According to r2SCAN meta-GGA, ilmenite-type NaMgCl₃ has a shear modulus of 15 GPa and an elastic modulus of 39 GPa.
According to r2SCAN meta-GGA, magnesium silver antimonide in C2/m has a net magnetic moment μ of 0.00 μB/atom.